1. PdRu₃Sc₄ (P4/mmm, no. 123), neutral vacancy on the Ru sublattice (site 1 of 3), 32-atom cell: hybrid DFT (HSE06) near-Fermi-level density of states (DOS, window half-width ≈ 0.4 eV) 0.417 states/eV per atom
2. Y2RuNi (P4/mmm), Ca substituting for Y, 1 in 16: DFT (PBEsol) near-Fermi-level density of states (DOS, window half-width ≈ 0.4 eV) 0.469 states/eV per atom
3. AlGaZr₆ (P6̄m2, no. 187), neutral vacancy on the Zr sublattice (site 2 of 2), 24-atom cell: DFT (r2SCAN) near-Fermi-level density of states (DOS, window half-width ≈ 0.4 eV) 0.888 states/eV per atom
4. Ti4RhCo (P4/mmm), neutral Co-on-Ti antisite (next to 4 Co, 1 Rh and 9 Ti), 24-atom cell: DFT (PBEsol) near-Fermi-level density of states (DOS, window half-width ≈ 0.4 eV) 0.971 states/eV per atom, spin polarisation of the electronic states near the Fermi level 1.94 %, maximum local spin moment 0.630 Bohr magnetons
5. NiLi₂O₆I (R3, no. 146), neutral vacancy on the Li sublattice (6-fold site), 40-atom cell: hybrid DFT (HSE06) near-Fermi-level density of states (DOS, window half-width ≈ 0.4 eV) 0.004 states/eV per atom, total spin magnetic moment of the cell 3 Bohr magnetons, maximum local spin moment 1.053 Bohr magnetons
6. Ta₂Cr₂C₃ (P1̄, no. 2), Zr incorporated on the Ta sublattice, 1 in 10: v2-sregTM near-Fermi-level density of states (DOS, window half-width ≈ 0.4 eV) 0.496 states/eV per atom
7. Nb₄Ta₂Si₅ (C2/c, no. 15), Zr incorporated on the Ta sublattice, 1 in 8: DFT (PBEsol) near-Fermi-level density of states (DOS, window half-width ≈ 0.4 eV) 0.504 states/eV per atom
8. RhNdSi₃ (I4mm, no. 107): DFT (PBEsol) near-Fermi-level density of states (DOS, window half-width ≈ 0.4 eV) 1.308 states/eV per atom, spin polarisation of the electronic states near the Fermi level 76.29 %, maximum local spin moment 3.167 Bohr magnetons